First-principles data

| compound | space group | case | theory | remark | result |
|---|---|---|---|---|---|
| Ge1 Pb4 Se5 | I4 | - | DFT (PBEsol) | - | formation energy -0.46 eV/atom |
| Au3 Sr1 Zn2 | P6/mmm | Li_{Zn} defect, 25% Li | DFT (PBEsol) | doubtful | density of states within about 0.4 eV of the Fermi level 0.379 states/eV per atom |
| Cd1 Hg4 Se2 Te3 | I-4m2 | (100) surface plane, 6.8 Å film | AM05 | - | surface energy 0.24 J/m2 |
| Ag1 Ca1 Sb1 | Pnma | (010) surface plane, 9.1 Å film | r2SCAN meta-GGA | - | ionization potential 3.77 eV |